formula & symmetry & system & theory & remark & result \\
\hline
TmCoSn(101) slab & Pnma & top layer TmSn, then Tm & r²SCAN & - & tensile surface stress averaged over directions 1.0 N/m \\
YScPt2Ga4(100) slab & Amm2 & top layer half a layer of YPt, then Ga & r²SCAN & - & work function 3.25 eV \\
Pd(NO3)2(100) slab & P2_1/c & top layer half a layer of O, then O, from the bulk band edges & r²SCAN+rVV10 & - & ionization potential 7.26 eV \\
InNbO4 & P2/c & In self-interstitial & HSE & - & transition level above valence band (+3/+2) 3.70 eV; transition level below conduction band (+3/+2) 1.17 eV; transition level above valence band (+2/+1) 3.96 eV; transition level below conduction band (+2/+1) 0.92 eV \\
MgGeTeO6 & P-31c & Mg on the Ge site, equilibrated with the crystal's decomposition phases & r²SCAN with HSE06 band edges & - & formation energy with Fermi level in mid gap 2.92 eV \\
polar orthorhombic HfO2 & - & vacancy-mediated Nb diffusion on the Hf sublattice, q = -3 & RPA+ on HSE06's orbitals & The r2SCAN search in the smaller supercell gave a path whose top lies 0.3 eV above this path's highest saddle in that same cell; this method missed its lab check & migration barrier (along [0 0 1]) 2.80 eV \\
α-quartz SiO2 & P3221 & C on O's site next to C on O's site & r²SCAN & the host may rearrange around C_O–C_O(+2) & transition level above valence band (+2/0) 1.27 eV \\
VO(PO4) & P4/n & (001) surface, ending in O over 4 O, from the bulk band edges & HSE & - & electron affinity 5.62 eV \\
ZnSiAsP & I2_12_12_1 & Si vacancy & r²SCAN with HSE06 band edges & further charges may be stable & zero phonon line (hole capture at charge -2) 1.11 eV; relaxation energy (hole capture at charge -2) 0.12 eV; mean phonon energy (hole capture at charge -2) 26 meV; lower bound on the Huang Rhys factor (hole capture at charge -2) 4.6; classical barrier to nonradiative capture (hole capture at charge -2) 2.04 eV; emission peak if radiative (hole capture at charge -2) 0.99 eV \\
HgCd2Te2Se(110) slab & Cmc2_1 & top layer HgCdTeSe, then Cd, from the bulk band edges & r²SCAN+rVV10 & - & electron affinity 4.87 eV \\
GaAs & - & H migration by the interstitial mechanism, zinc-blende, charge +1 & RPA+ on HSE06's orbitals & - & migration barrier (in all three dimensions) 0.72 eV \\
Pb2O3(100) slab & P2_1/c & top layer Pb, then O and O & r²SCAN & - & tensile surface stress averaged over directions 1.5 N/m \\
Ba2LaIrO6 & P42/m & - & r²SCAN & - & energy of formation -2.53 eV per atom \\
wollastonite (CaSiO3) & P-1 & neutral O vacancy, site 2i at 0.23 0.13 0.52, O-rich & r²SCAN & - & unrelaxed formation energy 6.20 eV; change of net moment 0.0 μB \\
CsSbO2(010) slab & C2/c & top layer Cs, then Sb, from the bulk band edges & HSE & - & electron affinity 0.64 eV \\
Ca4GeSi(0001) slab & R-3m & top layer Ca, then Ge, from the bulk band edges & HSE & - & electron affinity 2.14 eV \\